First-principles data

[mBEEF] MgCu6O8 (Fm-3m, No. 225): density of states N(E) averaged over approximately E_F ± 0.4 eV = 0.443 states/eV per atom
[TM] t-zirconium(IV) oxide, Au_{Zr} defect, site fraction 1/16 (remark: doubtful: it includes the strain energy of another functional's geometry): ΔE_sub = 12.27 eV
[BEEF-vdW] Ag2RuBr6 (R-3, No. 148), two-dimensional crystal, 1-layer slab: E_f = -0.43 eV per atom
[DFT (PBEsol)] MgZn2Cd2HgTe6 (Cm, No. 8): theoretical E_gap = 0.68 eV